GaIn4Mg3 in #139; r2SCAN; quadrupole coupling size (Ga) 6.21 MHz; highest NQR line (Ga) 3.10 MHz
Ba2CaAlSn2 in Ibam; r2SCAN; quadrupole coupling size (Ca) 1.95 MHz; highest NQR line (Ca) 0.401 MHz; field gradient Vzz (Al) 0.70 ×10²¹ V/m²; field gradient's asymmetry (Al) 0.36; quadrupole coupling size (Al) 2.48 MHz; highest NQR line (Al) 0.726 MHz